Computed values

Compound & Space group & Case & Theory & Remark & Result \\
\hline
gas-phase dissociative ionization e⁻ + La(OEt)3 → La(OEt)2 + OEt⁺ (rearranged) + 2 e⁻ & - & - & B2GP-PLYP-D3(BJ)//ωB97X-D3(BJ) & not checked against measurements & reaction threshold energy from thermochemistry at 0 K 10.88 eV \\
β-Si$_3$N$_4$ & No. 176 & C$_{Si}$, net magnetization 1 μB (q = -1), 0 μB (q = -2) & r2SCAN meta-GGA & one charge is never the lowest (negative U); such barriers missed their lab check, and real ones can be far lower & classical electron capture barrier at charge -1 from the configuration coordinate diagram 0.02 eV; E$_b$ (Marcus), electron capture, q = -1 0.02 eV; Marcus barrier for hole capture in charge state -2 0.48 eV \\
bimolecular oxidative-addition reaction between CoCl$_2$(g) and CH$_3$OH(g) producing CoH(CH$_3$O)Cl$_2$(g) & - & - & ωB97X-D3(BJ) & - & first reactant's Hirshfeld charge on cobalt 0.44 e; length of the reacting O–H bond in the second reactant 0.96 Å; MBO(O–H) for the reacting bond in the second reactant 0.98; O Hirshfeld charge (reactant 2) -0.26 e \\
the gas-phase reaction Hf(CH3)2Cp2 + SiH3OSiOSiH3 → Hf(Si(CH3)(OSiH3)2)(CH3)Cp2 & - & second reactant: a molecular model of a twofold Si, which is a silylene; surface modeled: silica & ωB97X-D3(BJ) & - & r(Hf–C) of the reacting bond in the first reactant 2.25 Å; first-reactant Mayer bond order for the Hf–C bond that undergoes reaction 1.07; first reactant's Hirshfeld charge on hafnium 0.53 e \\
Ge(100)-(2×1) surface with one OH and one H per dimer (all OH on the same side of the dimer row) & - & etch step (*Ge)2(*GeH)Ge(OH) + HF(g) → (*Ge)2GeF(OH) + *GeH2 (HF breaking the Ge-Ge dimer bond), the Ge atom with initial neighbours O 1.80 Å, Ge 2.44 Å, Ge 2.45 Å, Ge 2.51 Å, cleaving its 2.51 Å bond, 1.28 nm² slab cell & RPBE//r²SCAN+rVV10 & not checked against measurements & E$_{ads}$ = E(surface + reactant) − E(surface) − E(reactant) -0.49 eV; ΔE$_{rxn}$ from isolated reactants to product -0.05 eV \\
zinc-blende ZnS & F-43m & interstitial Cu & DD-RSH-CAM + a hydrogenic model with r²SCAN's band mass & a lower state may be missing; less sure for a partly filled d or f shell; this method missed its lab check & (0/+1) thermodynamic transition level above the valence band edge 4.06 eV; (0/+1) thermodynamic transition level below the conduction band edge 0.04 eV \\
monoclinic HfO$_2$ & - & Fe$_{i}$, net magnetization 4 μB (q = +2), 3 μB (q = +1) & r2SCAN meta-GGA & the spin is unsure & mass-weighted displacement ΔQ between charge states +2 and +1 2.04 amu^½ Å; largest atomic displacement between the +2 and +1 charge states 0.13 Å \\
wurtzite AlN & P63mc & interstitial N next to interstitial N, charge +1, spin 1/2, about C1 symmetry, nucleus: Al with 5 N at 1.78 to 2.28 Å, 2.28 Å from the atom with the most spin & HSE06 hybrid DFT & - & aluminum-27 nuclear quadrupole coupling eQV_zz/h -18.3 MHz; EFG asymmetry (V$_{xx}$ − V$_{yy}$)/V$_{zz}$ 0.77; local spin population from Voronoi analysis 0.008 electrons; local s-channel spin population (PAW-sphere projection) 0.002 electrons; N$_d$↑ − N$_d$↓ in the atom's PAW sphere 0.004 electrons \\